First-principles data

[DFT (r2SCAN)] SnSc2C MAX phase: resistivity times mean free path along worst axis = 114 ×10⁻¹⁶ Ω m²
[DFT (r2SCAN)] AgAu7In2Sn2 in I4/mmm: resistivity times mean free path along worst axis = 35.3 ×10⁻¹⁶ Ω m²
[DFT (r2SCAN)] MnTbSi in Pnma: resistivity times mean free path along worst axis = 41.6 ×10⁻¹⁶ Ω m²
[DFT (r2SCAN)] VRh2Cu in Pmmn: resistivity times mean free path along worst axis = 20.6 ×10⁻¹⁶ Ω m²
[DFT (r2SCAN)] Ti4InC2S in P-6m2: resistivity times mean free path along worst axis = 53.9 ×10⁻¹⁶ Ω m²
[DFT (r2SCAN)] Sr2Ir3Ge in R-3m: resistivity times mean free path along worst axis = 16.7 ×10⁻¹⁶ Ω m²
[DFT (r2SCAN)] ScMn2Se3 in C2/m: resistivity times mean free path along worst axis = 149 ×10⁻¹⁶ Ω m², spin polarisation of current = 18 %
[DFT (r2SCAN)] CaMg9Pt2 in I41/amd: resistivity times mean free path along worst axis = 19.8 ×10⁻¹⁶ Ω m²